formula, symmetry, method, result
CsMo3Te3, P63/m, r2SCAN+rVV10, ρ 6.52 g/cc; energy of cohesion 4.36 eV/atom
In2GeP2, No. 160, r2SCAN, ρ 4.81 g/cc; E_compound − E_competing phases 21 meV/atom; energy of cohesion 3.37 eV/atom
LaAsO, No. 11, r2SCAN+rVV10, ρ 5.89 g/cc; energy of cohesion 5.93 eV/atom; DOS at EF 0.098 per eV per atom
LaHCl, No. 129, r2SCAN, ρ 5.00 g/cc; E_compound − E_competing phases 120 meV/atom; energy of cohesion 4.06 eV/atom; DOS at EF 0.42 per eV per atom